We ran BEEF-vdW on the calcium iron silicide CaFeSi2 in Cmcm, No. 63 and found that its density of states within about 0.2 eV of the Fermi level is 0.722 states/eV per atom and its largest spin moment on one atom is 0.924 μB.